First-principles data

InIrSr₃ [Pmmn] | DFT (r2SCAN) | permittivity at 633 nm (ε1) -0.59 | permittivity at 633 nm (ε2) 11
Ga₂Au₂Ca [P4/nmm] | DFT (r2SCAN) | permittivity at 633 nm (ε1) -14 | permittivity at 633 nm (ε2) 19
Hf2NiRh [P21/m] | DFT (r2SCAN) | permittivity at 633 nm (ε1) -1.6 | permittivity at 633 nm (ε2) 22
Au₃Ag₄Pd₂ [C2/m] | DFT (r2SCAN) | permittivity at 633 nm (ε1) -8.7 | permittivity at 633 nm (ε2) 12
Ce2Ir5B2 [R-3m] | DFT (r2SCAN) | permittivity at 633 nm (ε1) 3.7 | permittivity at 633 nm (ε2) 31
TlGaGeTe3 [Cmcm] | r2SCAN+rVV10 | permittivity at 633 nm (ε1) 25 | permittivity at 633 nm (ε2) 18
IrV₆Si [Pm-3] | DFT (r2SCAN) | permittivity at 633 nm (ε1) -8.8 | permittivity at 633 nm (ε2) 34
Pr2Ga [Pnma] | DFT (r2SCAN) | permittivity at 633 nm (ε1) 0.47 | permittivity at 633 nm (ε2) 24
Sn₃InAg₄Ca₂ [P-4m2] | DFT (r2SCAN) | permittivity at 633 nm (ε1) -6.6 | permittivity at 633 nm (ε2) 9.9
Y3Mg2Ag3 [Immm] | DFT (r2SCAN) | permittivity at 633 nm (ε1) -8.1 | permittivity at 633 nm (ε2) 14
BiAuLi₂ [F-43m] | DFT (r2SCAN) | permittivity at 633 nm (ε1) 7.3 | permittivity at 633 nm (ε2) 12
Ru₃Pr₂Ge₅ [Ibam] | DFT (r2SCAN) | permittivity at 633 nm (ε1) 8.7 | permittivity at 633 nm (ε2) 18
Zn₂AgY [Cmcm] | DFT (r2SCAN) | permittivity at 633 nm (ε1) -6.5 | permittivity at 633 nm (ε2) 12
Al₂Au₄Ca₃ [C2/m] | DFT (r2SCAN) | permittivity at 633 nm (ε1) -7.2 | permittivity at 633 nm (ε2) 13
Pd₈Ba₂P [Amm2] | DFT (r2SCAN) | permittivity at 633 nm (ε1) 0.25 | permittivity at 633 nm (ε2) 19
Mg2Rh4InSn [P4/mmm] | DFT (r2SCAN) | permittivity at 633 nm (ε1) 0.34 | permittivity at 633 nm (ε2) 19